Within r2SCAN+rVV10//rev-vdW-DF2, the reaction cyclo[C(CCH)CHCHCHCHCH]* + O* → cyclo[C(CCH)CCHCHCHCH]* + OH* on Mo(110) (remark: the same calculation in rev-vdW-DF2 missed its lab check) is found to have an activation barrier from the separately adsorbed reactants of 1.83 eV.
the reaction RuHCl3* + H* → RuCl3* + H2* on Ru(0001) was studied in optB88-vdW//rev-vdW-DF2 (remark: the same calculation in rev-vdW-DF2 missed its lab check; only an estimate, as no saddle converged; further bonds break past the saddle), where its activation barrier from the separately adsorbed reactants equals 1.14 eV.
the reaction RhF6* + Zn* → RhF5* + ZnF* on Rh(111) was studied in optB88-vdW//rev-vdW-DF2 (remark: the same calculation in rev-vdW-DF2 missed its lab check; the path may rise further; a lower minimum lies just before the saddle; only an estimate, as no saddle converged; the top lies below the separated reactants or products), where its activation barrier from the separately adsorbed reactants equals -0.15 eV.